First-principles data

At the r2SCAN+U level, CaMnO4 (I4_1/amd) shows a density of 3.25 g/cm³ and an energy above competing phases of 144 meV/atom.
At the HSE06 level, Ba12Lu23AgO48 (Pm) shows a calculated band gap of 1.56 eV.